Computed values

r2SCAN+U+rVV10 run on MnAg2KCl6 (P1) finished: magnetisation μ_0M = 0.19 T, spin polarization ratio at the Fermi level = 65 %
r2SCAN+U run on CsWF6 (C2/c) finished: magnetisation μ_0M = 0.077 T
r2SCAN+U run on Y3Fe5O12 (Ia-3d) finished: magnetisation μ_0M = 0.24 T; vs experimental value: saturation magnetisation = 0.175 T (garnet, 300 K)
DFT-r2SCAN run on TaSc2Ba3O9 (P-3m1) finished: magnetisation μ_0M = 0.055 T, spin polarization ratio at the Fermi level = -98 %
DFT-r2SCAN run on FeMnW (R-3m) finished: magnetisation μ_0M = 0.17 T, spin polarization ratio at the Fermi level = -11 %
DFT-r2SCAN run on InIr2Fe4Si (P-4m2) finished: magnetisation μ_0M = 1.24 T, spin polarization ratio at the Fermi level = -29 %
DFT-r2SCAN run on Al2Ni6Gd3 (Im-3m) finished: magnetisation μ_0M = 1.48 T, spin polarization ratio at the Fermi level = 32 %
DFT-r2SCAN run on Mg2GaCrN4 (Pmn21) finished: magnetisation μ_0M = 0.12 T
r2SCAN+rVV10 run on C14H28CoN2O16P4 (P-1) finished: magnetisation μ_0M = 0.059 T
DFT-r2SCAN run on Nb3V4Fe2 (P-1) finished: magnetisation μ_0M = 0.19 T, spin polarization ratio at the Fermi level = 33 %
r2SCAN+U+rVV10 run on erythrite (Co3(AsO4)2·8H2O) finished: magnetisation μ_0M = 0.11 T
DFT-r2SCAN run on Mn4NiCuSe8 (F-43m) finished: magnetisation μ_0M = 0.54 T, spin polarization ratio at the Fermi level = 97 %
DFT-r2SCAN run on Nb5CrMn4 (P4/mmm) finished: magnetisation μ_0M = 0.062 T, spin polarization ratio at the Fermi level = -27 %
DFT-r2SCAN run on In3La12Ca (P4/mmm) finished: magnetisation μ_0M = 0.005 T, spin polarization ratio at the Fermi level = 8 %
DFT-r2SCAN run on Cu3CeCs2F12 (R-3m) finished: magnetisation μ_0M = 0.038 T
DFT-r2SCAN run on ZnRh2Ni6 (C2/m) finished: magnetisation μ_0M = 0.65 T, spin polarization ratio at the Fermi level = -59 %
DFT-r2SCAN run on GaCu3F8 (C2) finished: magnetisation μ_0M = 0.15 T, spin polarization ratio at the Fermi level = -100 %
DFT-r2SCAN run on AuRhNiSc (Pmmm) finished: magnetisation μ_0M = 0.11 T, spin polarization ratio at the Fermi level = -66 %
DFT-r2SCAN run on Al2Y5Sb (I4/mcm) finished: magnetisation μ_0M = 0.10 T, spin polarization ratio at the Fermi level = 55 %
DFT-r2SCAN run on CuPt2Ni (R-3m) finished: magnetisation μ_0M = 0.28 T, spin polarization ratio at the Fermi level = -47 %
DFT-r2SCAN run on ZrSi64 (P-43m) finished: magnetisation μ_0M = 0.019 T, spin polarization ratio at the Fermi level = -63 %
r2SCAN+U run on RaV2(P2O7)2 (P-1) finished: magnetisation μ_0M = 0.16 T
DFT-r2SCAN run on Eu2Si (Pnma) finished: magnetisation μ_0M = 1.86 T, spin polarization ratio at the Fermi level = 100 %
DFT-r2SCAN run on Ni8MnCa3 (R3m) finished: magnetisation μ_0M = 0.48 T, spin polarization ratio at the Fermi level = -50 %